Computed values

We ran r2SCAN+SOC on TaPt₈ (001) [I4/mmm, no. 139] (7.8 Å thick film) and found that its average DOS within approximately ±0.2 eV of the Fermi level is 0.952 states/eV per atom. When Nb₃MoCN₂ (100) [Immm, no. 71] (6.5 Å thick film) is calculated with HSE06, the average DOS within approximately ±0.2 eV of the Fermi level is 0.375 states/eV per atom. When Ni8Sb [I4/mmm] is calculated with HSE06, the average DOS within approximately ±0.2 eV of the Fermi level is 0.389 states/eV per atom, the spin polarization near E_F is -28.38 % and the largest local magnetic moment (spin contribution) is 0.699 Bohr magnetons. When Ag₃Cu (112̄0) [P6̄m2, no. 187] (8.4 Å thick film) is calculated with LDA, the average DOS within approximately ±0.2 eV of the Fermi level is 0.277 states/eV per atom. When CaPt₂In (101̄0) [P6₃/mmc, no. 194] (7.9 Å thick film) is calculated with r2SCAN+SOC (remark: doubtful), the average DOS within approximately ±0.2 eV of the Fermi level is 0.441 states/eV per atom. We ran r2SCAN on Ag₃In (100) [I4/mmm, no. 139] (6.2 Å thick film) and found that its average DOS within approximately ±0.2 eV of the Fermi level is 0.270 states/eV per atom. We ran r2SCAN on NbRh₄Al₅ [P4/mmm, no. 123] and found that its average DOS within approximately ±0.2 eV of the Fermi level is 0.290 states/eV per atom. When YCoGe₂ [Cmcm, no. 63] is calculated with SOGGA, the average DOS within approximately ±0.2 eV of the Fermi level is 0.490 states/eV per atom. We ran HISS on a (101̄0)-oriented slab of YPt₂Sn (around 12 Å in thickness) and found that its average DOS within approximately ±0.2 eV of the Fermi level is 0.318 states/eV per atom. When the (11-20) surface of BaGaAl [P-6m2] (8.9 Å film) is calculated with r2SCAN (remark: doubtful), the average DOS within approximately ±0.2 eV of the Fermi level is 0.510 states/eV per atom. When Au₃CuIn (001) [P2₁/c, no. 14] (4.2 Å thick film) is calculated with r2SCAN+SOC, the average DOS within approximately ±0.2 eV of the Fermi level is 0.288 states/eV per atom. We ran MS-PBEl on a (010)-oriented slab of Sc₆SiSe₅ (film thickness ~12 Å, {110}-oriented with respect to the parent cubic axes) and found that its average DOS within approximately ±0.2 eV of the Fermi level is 0.558 states/eV per atom.